Computed values

At the HSEsol level, Lu substituting for Nb (next to 5 Au and 9 Nb) in Nb3Au2 (I4/mmm) (1 in 15) shows a density of states within about 0.4 eV of the Fermi energy of 0.513 states/eV per atom.
According to DFT-LDA, a neutral Bi interstitial in AgCuBiO4 (Imma) (28-atom cell) has a density of states within about 0.4 eV of the Fermi energy of 0.366 states/eV per atom, a total spin moment ms of the cell of 0.013 μB and a maximum local spin moment of 0.008 μB.
At the DFT (PBEsol) level, BaMnPF (P4/nmm) shows a density of states within about 0.4 eV of the Fermi energy of 0.590 states/eV per atom and a maximum local spin moment of 1.248 μB.
At the HSE06 hybrid DFT level, a neutral Pd vacancy in BaPtPdIn2 (P4/nmm) (30-atom cell) shows a density of states within about 0.4 eV of the Fermi energy of 0.479 states/eV per atom.
At the DFT (PBEsol) level, As substituting for Sn (next to 6 Nb and 6 Sn) in Nb3TiC2Sn2 (P3m1) (1 in 8) shows a density of states within about 0.4 eV of the Fermi energy of 0.506 states/eV per atom.
According to DFT (PBEsol), Cr incorporated on the Mn sublattice in Heusler MnRh2Al (1 in 8) has a substitution energy E_sub of 0.47 eV.
According to r2SCAN meta-GGA, SrNiCu2 (11-20) (R-3m) (4.1 Å film) has a density of states within about 0.2 eV of the Fermi energy of 0.588 states/eV per atom.
According to DFT (PBEsol), the (110) surface of CoPt2Ni (P4/mmm) (3.8 Å film) has a vacuum work function of 5.43 eV.
At the r2SCAN meta-GGA level, CoPtB2 (C2/m) shows a bulk modulus B0 of 230 GPa.
At the r²SCAN+D3(BJ) level, a neutral S-on-Se antisite defect in TiMo3S6Se2 (Pmm2) (24-atom cell, from the pure elements) shows a defect formation energy of -0.44 eV.
At the rVV10 level, a neutral Se-on-S antisite (site 2 of 3) in Pb4S3Se (P2/m) (32-atom cell, from the pure elements) shows a defect formation energy of 0.24 eV.
At the HSE06 hybrid DFT level, Rh incorporated on the Ru sublattice in layered perovskite distrontium ruthenate (1 in 5) shows a density of states within about 0.4 eV of the Fermi energy of 0.078 states/eV per atom, an electron spin polarization in an energy window around EF of -97.11 %, a total spin moment ms of the cell of 9 μB and a maximum local spin moment of 1.358 μB.
At the HSE06 hybrid DFT level, Mg6ZnIn2 (P-62m) shows a density of states within about 0.4 eV of the Fermi energy of 0.343 states/eV per atom.
At the HSE06 hybrid DFT level, Cd substituting for Cu in CuPtBiS3 (P212121) (25% Cd) shows a calculated largest energy gap near the Fermi level of 1.169 eV and a calculated ε(lowest unoccupied) − ε(highest occupied) of 0.000 eV.
According to DFT (PBEsol), Fe4Co3 (I4/mmm) has a bulk modulus B0 of 216 GPa.
According to HSE06 hybrid DFT, the (110) surface of LaYNiCu (Amm2) (8.5 Å film) has a calculated E_gap of 0.00 eV.
At the r²SCAN+D3(BJ) level, Cu12InGaSn2 (P-6m2) shows a density of states within about 0.4 eV of the Fermi energy of 0.280 states/eV per atom.
At the r2SCAN meta-GGA level, SnHgS2 (110) (P-1) (9.2 Å film) shows a density of states within about 0.2 eV of the Fermi energy of 0.167 states/eV per atom.
At the PET-OMat-S (machine-learned potential) level, a neutral Ba vacancy in BaAgGa3 (I4mm) (25-atom cell, from the pure elements) shows a defect formation energy of 2.79 eV.
At the r2SCAN meta-GGA level, the (100) surface of Ag2HgGeSe4 (I-42m) (11.8 Å film) shows an EA of 5.10 eV.
At the HSE06 hybrid DFT level, P incorporated on the S sublattice (next to 2 Mg and 2 Zn) in MgZn5S3Se3 (Cm) (11.1% P) shows a calculated largest energy gap near the Fermi level of 1.918 eV, a calculated ε(lowest unoccupied) − ε(highest occupied) of 0.471 eV, a total spin moment ms of the cell of 1 μB and a maximum local spin moment of 0.372 μB.
At the r²SCAN+SOC level, Zr incorporated on the Sr sublattice (13-fold site) in BaSr3Zn2 (P4mm) (1 in 12) shows a density of states within about 0.4 eV of the Fermi energy of 0.816 states/eV per atom.
At the r2SCAN meta-GGA level, Ti4CP2N (11-20) (P-3m1) (7.8 Å film) shows a density of states within about 0.2 eV of the Fermi energy of 0.438 states/eV per atom.
At the PBEsol+DMFT level, Ag3VTe4 (P-43m) shows a long-time d-shell moment in the paramagnet (maximum over sites) of 0.152 μB and a max. d-shell μ_inst of 1.858 μB.